compound & space group & system & theory & remark & result \\
\hline
B4P3As & P3m1 & neutral P-on-B antisite (site 1 of 4), 32-atom cell, from the pure elements & mBEEF & doubtful & E$_f$ 3.6 eV \\
Zr4GaSnC2 & P-6m2 & - & PBEsol & - & DOS near E$_F$ (about ±0.2 eV) 0.301 states/eV per atom; shear modulus (VRH average) 95.75 GPa; modulus of elasticity (Hill average) 233.9 GPa; elastic stiffness coefficient c$_{11}$ 272.4 GPa; elastic stiffness coefficient c$_{12}$ 75.64 GPa; elastic stiffness coefficient c$_{13}$ 79.07 GPa \\
HfTi2GeO8 & Immm & - & r²SCAN & - & calculated energy gap 2.3 eV \\
chalcopyrite GaCuS$_2$ & - & $\mathrm{Te_{S}}$, 1 in 16 & MACE-MPA-0+D3(BJ) (machine-learned potential) & - & ΔE$_{sub}$ 1.5 eV \\
tetragonal In$_3$MgSr & I-4m2, no. 119 & $\mathrm{Pb_{In}}$ (5-fold site), 1 in 15 & r²SCAN & - & DOS near E$_F$ (about ±0.4 eV) 0.276 states/eV per atom \\
NbCuSe2 & P63mc & (11-20) surface, 3.5 Å film & PBEsol & - & DOS near E$_F$ (about ±0.2 eV) 1.139 states/eV per atom \\
Ti3InN & C2/m & (100) surface, 17.7 Å film & HSE06 & doubtful: it includes the strain energy of another functional's geometry & γ$_{surf}$ 1.7 J m-2 \\
triclinic Si$_4$AsN$_3$O$_2$ & P1, no. 1 & - & HSE06 & - & atomic volume 13 Å³/atom \\